Computed values

Compound & Space group & System & Method & Result \\
\hline
TiSi2 & Fm-3m & - & MS2 & total magnetic moment per atom 0.21 Bohr magnetons per atom \\
ZrTiSiGe & Pm & - & PET-OMat-S (machine-learned potential) & average volume per atom 17.1 A^3/atom \\
alpha-quartz SiO2 & P3221 & at 4 GPa & DFT-PBEsol & volume strain εV -9.268 % \\
ordered MoS1.5Se0.5 & - & sheet, biaxial strain ε∥ = +2.4% & DFT-r2SCAN & mean nearest-neighbour distance 2.442 Å; vertical distance between the top and bottom atoms 3.211 Å; smallest first-neighbour distance of selenium 2.543 Å; longest Se–neighbour distance in the first coordination sphere 2.550 Å \\